Computed values

zinc-blende Si0.5Ge0.5, F-vacancy pair (F_i–Vac_Si), long-range-ordered alloy
functional: HSE06
remark: v_Si–F_i(-2) can rearrange into a lower defect; shallow levels aren't counted
lowest stable charge: -2 e